According to RPBE//r2SCAN+rVV10, the reaction OH(surface) + HF(g) → F(surface) + H2O(g) on F-substituted hydroxylated α-Al2O3(0001), initially 15.3 bridging OH per nm², with 15.3 per nm² of them replaced by F (1.37 nm² cell) (remark: not checked against measurements) has a mean reaction energy (from zero up to this coverage) of -0.57 eV and a mean reaction energy (from 10.2 per nm² up to this coverage) of -0.42 eV.
According to rev-vdW-DF2//r2SCAN+rVV10, the reaction F(g) → F(surface) on F-adsorbed AlN(10-10) (θ = 2.2 F/nm², initially adsorbate-free surface) (0.93 nm² cell) (remark: not checked against measurements) has a mean reaction energy (from zero up to this coverage) of -4.87 eV.
According to r2SCAN+rVV10, the reaction 1/2 H2(g) → H(surface) on H-covered Ir(111) at a coverage of 23.6 H atoms/nm², starting from the clean surface (0.76 nm² cell) (remark: this method missed its lab check) has a mean reaction energy (from zero up to this coverage) of -0.41 eV and a mean reaction energy (from 15.7 per nm² up to this coverage) of -0.33 eV.
According to rev-vdW-DF2//r2SCAN+rVV10, the reaction O(surface) + 2 HF(g) → 2 F(surface) + H2O(g) on initially clean monoclinic ZrO2(-111) with 6.8 O per nm² each replaced by 2 F (1.33 nm² cell) (remark: not checked against measurements) has a mean reaction energy (from zero up to this coverage) of -1.66 eV and a mean reaction energy (from 5.3 per nm² up to this coverage) of -1.18 eV.
According to r2SCAN+rVV10, the reaction H(surface) + HCl(g) → Cl(surface) + H2(g) on H-terminated Si(110) surface, one H atop each top Si atom, after Cl substitution of 7.2 H nm⁻² (1.25 nm² cell) (remark: this method missed its lab check on metals) has a mean reaction energy (from zero up to this coverage) of -0.72 eV and a mean reaction energy (from 4.8 per nm² up to this coverage) of -0.54 eV.
At the r2SCAN+rVV10 level, the reaction HBr(g) → Br(surface) + 1/2 H2(g) on initially bare Si0.5Ge0.5(100), with buckled dimers (p(2×2)), after adsorbing 3.3 Br per nm² (1.23 nm² cell) (remark: this method missed its lab check on metals; one random arrangement of the alloy) shows a mean reaction energy (from zero up to this coverage) of -1.73 eV.
At the RPA@PBEsol//r2SCAN+rVV10 level, the reaction HF(g) → HF(surface, split or whole) on structurally rearranged, initially clean (001) face of monoclinic HfO2 that has adsorbed 17.1 HF molecules per square nanometer (1.05 nm² cell) (remark: not checked against measurements; a rebuilt layer, which a real surface needn't reach) shows a mean reaction energy (from zero up to this coverage) of -1.33 eV.
According to RPBE//r2SCAN+rVV10, the reaction OH(surface) + HBr(g) → Br(surface) + H2O(g) on hydroxylated bixbyite In2O3(111), with 3.4 bridging OH per nm², after replacing 3.4 OH per nm² by Br (1.78 nm² cell) (remark: not checked against measurements) has a mean reaction energy (from zero up to this coverage) of -0.67 eV and a mean reaction energy (from 2.3 per nm² up to this coverage) of -0.25 eV.